compound; case; method; remark; result
chlorine-passivated Si0.5Ge0.5(100)-2×1 surface with a single Cl bonded to every dimer atom; etch step (*Ge)2(*SiCl)GeCl + HCl(g) → (*Ge)(*SiCl)GeCl2 + *GeH (HCl breaking the Ge-Ge back bond), target Ge bound before the step to Cl at 2.16 Å, Si at 2.47 Å and two Ge neighbours at 2.44 and 2.45 Å, 2.45 Å bond severed, in-plane cell area 1.22 nm²; r²SCAN+rVV10; one random arrangement of the alloy; "zero-point energy correction to the barrier relative to the adsorbed reactant -0.06 eV; vibrational zero-point correction to the saddle-point energy relative to the infinitely separated reactants -0.04 eV; ZPE correction to the reactant adsorption energy 0.02 eV; ΔZPE of reaction, from isolated reactants to product 0.05 eV"
a-SiO2 with a free-OH surface coverage of 1.4 groups/nm²; etch step (*O)3Si(OH) + HCl(g) → (*O)3SiCl + H2O(g) (HCl replacing OH), Si center with Si-O distances of 1.62, 1.64, 1.64 and 1.66 Å before reaction, 1.62 Å bond cleaved, 1.45 nm² simulation cell; r²SCAN+rVV10; "one patch of a glass that a learned potential made; one site of one small amorphous model; other bonds change too; the surface is metastable, as it has a lower form"; "zero-point energy correction to the barrier relative to the adsorbed reactant 0.03 eV; vibrational zero-point correction to the saddle-point energy relative to the infinitely separated reactants 0.09 eV; zero-point correction ΔE_ZPE to the energy of reaction from isolated reactants to isolated products 0.05 eV"